{"compound": "La2Mg4RuAg", "space_group": "#38", "method": "r2SCAN", "shear modulus [GPa]": 22.7, "Young's modulus [GPa]": 58.6, "Poisson ratio": 0.29, "density [g/cm³]": 4.97, "hydrostatic bulk modulus [GPa]": 47.0, "universal anisotropy index": 0.94}
{"compound": "MnWMoO6", "space_group": "#7", "method": "r2SCAN+U", "net moment [μB/atom]": 0.33}
{"compound": "CaLa5In6", "space_group": "#65", "method": "r2SCAN", "elastic constant (C44) [GPa]": 38.7, "elastic constant (C55) [GPa]": 40.3, "elastic constant (C66) [GPa]": 10.6}
{"compound": "Sc5MgAg6", "space_group": "Immm", "method": "r2SCAN", "colour CIELAB (L*)": 71, "colour CIELAB (a*)": 4, "colour CIELAB (b*)": 4, "colour CIELAB (C*)": 6}
{"compound": "Sr2Cu4Sb3As", "space_group": "#115", "method": "r2SCAN", "electrons per atom (filled shells, As 4s)": 1.9, "band centre from the Fermi level (filled shells, As 4s) [eV]": -10.90, "electrons per atom (filled shells, As 4p)": 4.0, "band centre from the Fermi level (filled shells, As 4p) [eV]": -3.39}
{"compound": "Sr4Ru3O12", "space_group": "Pmn21", "method": "r2SCAN", "electrons per atom (filled shells, Ru 4d)": 5.5, "band centre from the Fermi level (filled shells, Ru 4d) [eV]": -4.66, "electrons per atom (filled shells, O 2p)": 5.0, "band centre from the Fermi level (filled shells, O 2p) [eV]": -3.09}
{"compound": "RbAc2AlS5", "space_group": "#140", "method": "r2SCAN+rVV10", "volume [Å³/atom]": 26.1}
{"compound": "Na2FeSn(PO4)3", "space_group": "#5", "method": "r2SCAN+U", "volume [Å³/atom]": 12.6}